Calculated properties

Compound & Space group & System & Functional & Distance between the Zr-N neighbours that the load stretches most (at 0% tensile strain) [Å] & Distance between the Zr-N neighbours that the load stretches most (at 1.2% tensile strain) [Å] & Distance between the Zr-N neighbours that the load stretches most (at 3% tensile strain) [Å] & Distance between the Zr-N neighbours that the load stretches most (at 6% tensile strain) [Å] & Distance between the Zr-N neighbours that the load stretches most (at 9% tensile strain) [Å] & Distance between the Zr-N neighbours that the load stretches most (at 12% tensile strain) [Å] \\
\hline
ZrN & Fm$\bar{3}$m & uniaxial strain ⊥ (110), zero transverse strain & r2SCAN & 2.293 & 2.307 & 2.328 & 2.363 & 2.398 & 2.435 \\